Simulation summary

* C vacancy near the interface of SiO$_{2}$ on the (0001) and (000-1) faces of 4H-SiC, 3.8 Å beneath the SiO$_{2}$-covered (0001) Si face of 4H-SiC, interface 1, site coordinated to 4 Si: TASK (remark: one site in one model; the same calculation in HSE06 missed its lab check) E(+2/+1) − E$_{V}$ in terms of the 4H-SiC valence band edge 1.14 eV, E(+1/0) − E$_{V}$ in terms of the 4H-SiC valence band edge 1.41 eV, E(0/-1) − E$_{V}$ in terms of the 4H-SiC valence band edge 2.24 eV, E(-1/-2) − E$_{V}$ in terms of the 4H-SiC valence band edge 2.26 eV